DFT results

At the transition-state theory on optB88-vdW//r²SCAN+rVV10 level, tricarbonyl(trimethylenemethane)ruthenium adsorbed on a full inhibitor layer of iodoethane (bound by EtI → C2H5* + I*; 1.7 per nm²) on pristine TiN(100) (1.78 nm² surface unit cell) (remark: not checked against measurements; its electronic state is in doubt; with estimated vibrations) shows an Arrhenius activation energy of molecular desorption at 250 °C of 1.36 eV, a lg(k_des/s⁻¹), molecular desorption, T = 150 °C of 3.1, a lg(k_des/s⁻¹), molecular desorption, T = 250 °C of 6.2 and a lg(k_des/s⁻¹), molecular desorption, T = 350 °C of 8.3.
At the r²SCAN+rVV10 level, the reaction Ru(tmm)(CO)3 → Ru(tmm)(CO)2* + CO (Ru(tmm)(CO)3 = tricarbonyl(trimethylenemethane)ruthenium) at a full inhibitor layer of butanethiol (bound by BuSH + OH* → C4H9S* + H2O; 4.1 per nm²) on amorphous MoO3 slab with a surface OH density of 4.1 per nm², modeling the native oxide on molybdenum (1.46 nm² surface unit cell) (remark: an unconfirmed saddle; one patch of a glass that a learned potential made) shows a q_Bader of the reacting O atom at the transition state of -0.86 e, a q_Bader of the reacting Ru atom at the transition state of 0.89 e and a q_Bader of the reacting C atom at the transition state of 1.15 e.
According to transition-state theory on ωB97M-V//r²SCAN+rVV10, the reaction Hf(NMe2)4 → HfC8H24N4(H)* (in which the surface's O-H bond parts, with what it took from the surface in brackets; Hf(NMe2)4 = tetrakis(dimethylamido)hafnium) at a full inhibitor layer of pinacolborane (bound by HBpin + H* → BC6H12O2* + H2; 3.3 per nm²) on non-crystalline HfO2 with 6.7 surface OH groups per square nanometer (1.19 nm² surface unit cell, gas-phase pressure of 10 Pa) (remark: not checked against measurements; a higher saddle may lie on the way; one patch of a glass that a learned potential made; the product can fall back, so it assumes a further step that takes 1 s; with estimated vibrations) has a log10(r_net / s⁻¹) per site at 150 °C, competing reactions neglected of -34.3, a log10(r_net / s⁻¹) per site at 250 °C, competing reactions neglected of -31.7 and a log10(r_net / s⁻¹) per site at 350 °C, competing reactions neglected of -30.0.
According to r²SCAN+rVV10, MoCl5 adsorbed on a full inhibitor layer of butanethiol (bound by BuSH + OH* → C4H9S* + H2O; 3.8 per nm²), less one molecule per cell, on disordered RuO2 layer on Ru(0001), with 3.8 OH per nm² (a model of ruthenium's native oxide) (1.57 nm² cell) (remark: it binds more strongly between the inhibitors; one patch of a glass that a learned potential made; the adsorbed precursor is ionized, so this holds only at about one per cell; the reference layer relaxed to a lower form) has a nearest-neighbor distance from the molecule's Cl to inhibitor S of 3.37 angstrom, a vertical distance of the precursor's Mo above the undisturbed layer's highest heavy atom of 1.4 angstrom and a Bader charge of the adsorbate of -0.49 e.